Simulation summary

Ca2AgIn (P4/mmm)
functional: r2SCAN
states at the Fermi level: 0.60 per eV per atom

Sr2CaAg9 (R-3m)
functional: r2SCAN
states at the Fermi level: 0.34 per eV per atom

Rh2PtIn (I4/mmm)
functional: r2SCAN
states at the Fermi level: 0.96 per eV per atom

Sc5CoBi2 (Pbam)
functional: r2SCAN
states at the Fermi level: 0.43 per eV per atom

Sr3Ga2Sn3 (Cmcm)
functional: r2SCAN
states at the Fermi level: 0.27 per eV per atom

Ni2Zn (Pnma)
functional: r2SCAN
states at the Fermi level: 0.53 per eV per atom

Ba2PtCuAl4 (Amm2)
functional: r2SCAN
states at the Fermi level: 0.50 per eV per atom

Hf5Sn3Se (P63/mcm)
functional: r2SCAN
states at the Fermi level: 0.32 per eV per atom

VPd6Ag3 (P21/m)
functional: r2SCAN
states at the Fermi level: 0.67 per eV per atom

Ba6ZnIn5 (Cmmm)
functional: r2SCAN
states at the Fermi level: 0.79 per eV per atom

BaSr2RuO6 (P21/c)
functional: r2SCAN
states at the Fermi level: 0.37 per eV per atom

CdIn5Ga4 (P4/mmm)
functional: r2SCAN
states at the Fermi level: 0.36 per eV per atom

BaMg2Si (P4/nmm)
functional: r2SCAN
states at the Fermi level: 0.22 per eV per atom

NaHg6F12 (R-3)
functional: r2SCAN
states at the Fermi level: 0.077 per eV per atom

TaFeCoSn (F-43m)
functional: r2SCAN
states at the Fermi level: 0.24 per eV per atom

Ca7Mg6Si14 (P6/mmm)
functional: r2SCAN
states at the Fermi level: 0.14 per eV per atom

Sc4IrAl (F-43m)
functional: r2SCAN
states at the Fermi level: 0.57 per eV per atom

Ca2Sn2As3 (C2/m)
functional: r2SCAN+rVV10
states at the Fermi level: 0.20 per eV per atom

CaAgIn5 (P4/mmm)
functional: r2SCAN
states at the Fermi level: 0.45 per eV per atom

Y6RuGa2 (P-62m)
functional: r2SCAN
states at the Fermi level: 1.03 per eV per atom

Sr10Fe10O27 (Pmm2)
functional: r2SCAN+U
states at the Fermi level: 0.089 per eV per atom

PtAuZn2 (I4/mmm)
functional: r2SCAN
states at the Fermi level: 0.33 per eV per atom

InTa3Se6 (P63/mcm)
functional: r2SCAN+rVV10
states at the Fermi level: 0.49 per eV per atom

Pd3Au2 (P21/m)
functional: r2SCAN
states at the Fermi level: 1.13 per eV per atom